Task: estimate the PBEsol result for the Ru₅Cr(010) surface (Cm) (6.7 Å thick film) (remark: doubtful).
Answer: mean nearest-neighbour distance 2.496 Å, height difference between the highest and lowest nuclei in the film 5.188 Å and smallest interatomic separation 2.412 Å

Q: What does r2SCAN+SOC give for a neutral V_{Hf} center in Pd₉NbHf₂ (P4/mmm) (24-atom supercell, referenced to the pure elements)?
A: The ΔE_f is 2.4 eV.